DFT results

We ran DFT (PBE) on neutral antisite silicon on the iridium sublattice (Si_Ir) in IrCo3GeSi3 (R3, no. 146) (32-atom cell, μi = μi(pure element)) and found that its defect formation enthalpy ΔHf is 3.19 eV.
We ran DFT (PBE) on a neutral hydrogen interstitial defect (H_i) in BeGeAs2 (P3m1, no. 156) (36-atom cell, μi = μi(pure element)) (remark: doubtful: it includes the strain energy of another functional's geometry) and found that its defect formation enthalpy ΔHf is 1.13 eV.
We ran MACE-MPA-0 (machine-learned potential) on a neutral copper vacancy (V_Cu) (next to 9 Cu and 3 Pt) in PtCu4 (R-3m, no. 166) (supercell size: 35 atoms, chemical potential limit: Cu-rich) and found that its defect formation enthalpy ΔHf is 1.03 eV.
When a neutral rubidium vacancy (V_Rb) (10-fold site) in Rb2Bi3 (Fmmm, no. 69) (supercell size: 30 atoms, chemical potential limit: Bi-rich) is calculated with DFT (LDA) (remark: doubtful: it includes the strain energy of another functional's geometry), the defect formation enthalpy ΔHf is 1.48 eV.
When a neutral silicon vacancy (V_Si) (next to 1 Si and 3 Sn) in Si2GeSn (P3m1, no. 156) (36-atom cell, μi = μi(pure element)) is calculated with DFT (PBEsol), the defect formation enthalpy ΔHf is 1.16 eV.
We ran DFT (PBE) on a neutral Mg vacancy in MgO (Fm-3m) (32-atom cell, Mg-rich) and found that its defect formation enthalpy ΔHf is 8.21 eV.
We ran PET-OMat-S (machine-learned potential) on a neutral niobium vacancy (V_Nb) in NbMoC2 (P-3m1, no. 164) (36-atom cell, μi = μi(pure element)) and found that its defect formation enthalpy ΔHf is 4.41 eV.
When a neutral Se vacancy (site 3 of 3) in Hf2Se3Te (P3m1) (24-atom cell, from the pure elements) is calculated with DFT (LDA) (remark: doubtful: it includes the strain energy of another functional's geometry), the defect formation enthalpy ΔHf is 4.24 eV.
We ran DFT (PBE) on a neutral lithium vacancy (V_Li) (10-fold site) in Li6O2ClBr (P4/mmm, no. 123) (30-atom cell, μi = μi(pure element)) and found that its defect formation enthalpy ΔHf is 3.60 eV.
We ran r2SCAN+rVV10 on a neutral silicon vacancy (V_Si) in ZrPtSi (Pnma, no. 62) (24-atom cell, μi = μi(pure element)) (remark: doubtful: it includes the strain energy of another functional's geometry) and found that its defect formation enthalpy ΔHf is 3.21 eV.
When neutral antisite arsenic on the indium sublattice (As_In) in InAlPAs (Pmm2, no. 25) (32-atom cell, μi = μi(pure element)) is calculated with PW91 (remark: doubtful: it includes the strain energy of another functional's geometry), the defect formation enthalpy ΔHf is 1.65 eV.
We ran DFT (LDA) on a neutral germanium vacancy (V_Ge) (next to 4 Si) in Ge3Si2 (R-3m, no. 166) (supercell size: 30 atoms, chemical potential limit: Ge-rich) (remark: doubtful: it includes the strain energy of another functional's geometry) and found that its defect formation enthalpy ΔHf is 3.46 eV.
When a neutral oxygen vacancy (V_O) (next to 2 Hf and 1 Sn) in HfSnO4 (Cmmm, no. 65) (biaxially strained by +3% in the (001) plane (tetragonal {001}), cell of 24 atoms, relative to the elemental phases) is calculated with MACE-MPA-0+D3(BJ) (machine-learned potential), the defect formation enthalpy ΔHf is 5.21 eV.
When a neutral silicon vacancy (V_Si) (7-fold site) in FePdSi4 (R-3m, no. 166) (24-atom cell, μi = μi(pure element)) is calculated with DFT (PBEsol), the defect formation enthalpy ΔHf is 1.51 eV.
When a neutral Mg vacancy (site 1 of 2) in Mg2GeSiO6 (R3) (40-atom cell, from the pure elements) is calculated with PBE+D3(BJ) (remark: doubtful: it includes the strain energy of another functional's geometry), the defect formation enthalpy ΔHf is 8.87 eV.
We ran MACE-MPA-0 (machine-learned potential) on a neutral oxygen vacancy (V_O) (next to 2 Nb) in K2TaNbO6 (P4/mmm, no. 123) (30-atom cell, μi = μi(pure element)) and found that its defect formation enthalpy ΔHf is 4.65 eV.